Simulation summary

| Crystal | Symmetry | Theory | Clamped-ion permittivity ε_∞ computed with the r2SCAN functional |
|---|---|---|---|
| Ca4ZrTi3Ge4O20 | P-1 | r²SCAN | 4.13 |
| Mg2CdS3 | Cc | r²SCAN | 4.25 |
| double perovskite TaScCa2O6 | - | r²SCAN | 4.30 |
| SnNiZr half-Heusler | - | r²SCAN | 19.31 |